## LiSrP in P-6m2, (11-20) in-plane biaxial strain of -1.2%
HSE results
lowest optical phonon frequency at Γ (imaginary shown as negative): 140.6 cm⁻¹

## cubic perovskite strontium metasilicate, at 10 GPa
r²SCAN results
lowest optical phonon frequency at Γ (imaginary shown as negative): 275.1 cm⁻¹
mean high-frequency relative permittivity: 3.643
n_avg (long-wavelength limit, mean over directions): 1.909
birefringence Δn (ne − no): 0.000
measured: SrSiO3 (monoclinic) at ambient pressure: refractive index 1.637 (at 589 nm, larger of two listed indices)

## Al2GeS in I-42d, -1.5% biaxial strain in the (110) plane, other dimensions held
GGA-PBEsol results
lowest optical phonon frequency at Γ (imaginary shown as negative): 80.96 cm⁻¹

## ordered Ta0.8Nb0.2 in R-3m
MACE-MPA-0 (machine-learned potential) results
lowest optical phonon frequency at Γ (imaginary shown as negative): 93.75 cm⁻¹